First-principles data

We ran WC on trigonal PbCoRuO6 (P312) and found that its electronic density of states near the Fermi level (within about 0.4 eV) is 0.592 states/eV per atom, its spin polarization near E_F is 11.68 % and its highest spin moment of any atom is 0.619 μB.
We ran PBEsol on the neutral O interstitial (O_i) in tetragonal La2CaSbN (P4/mmm) (30 atoms per supercell) and found that its electronic density of states near the Fermi level (within about 0.4 eV) is 0.620 states/eV per atom.
We ran PBEsol on monoclinic Hg4Au3Mg2 (C2/m) and found that its electronic density of states near the Fermi level (within about 0.4 eV) is 0.272 states/eV per atom.
When Mn-site Mo (Mo_Mn) in tetragonal MnW2Ti (P4/nmm) (dopant: Mo, 25%) is calculated with vdW-DF2, the electronic density of states near the Fermi level (within about 0.4 eV) is 0.733 states/eV per atom.
When the neutral N vacancy (V_N) in AlHf2N MAX phase (32 atoms per supercell) is calculated with PBEsol, the electronic density of states near the Fermi level (within about 0.4 eV) is 0.453 states/eV per atom.
We ran MS-B86bl on Cd substituting for In (next to 1 Al, 5 In and 8 Pd) in Pd4In3Al (P4/mmm) (1 in 12) and found that its electronic density of states near the Fermi level (within about 0.4 eV) is 0.315 states/eV per atom.
When As substituting for P in TaCo2P2 (P-3m1) (1 in 12) is calculated with PBEsol, the electronic density of states near the Fermi level (within about 0.4 eV) is 0.579 states/eV per atom.
We ran r²SCAN on Cu-site Ni (Ni_Cu) in monoclinic Zn7Cu2La3 (C2/m) (substitution level 1/6) and found that its electronic density of states near the Fermi level (within about 0.4 eV) is 0.580 states/eV per atom.